Computed values

Sc2CO in Pmmn by r²SCAN -> reflectance (λ = 450 nm) 29 %, reflectance (λ = 550 nm) 32 %, reflectance (λ = 633 nm) 33 %, reflectance (λ = 650 nm) 34 %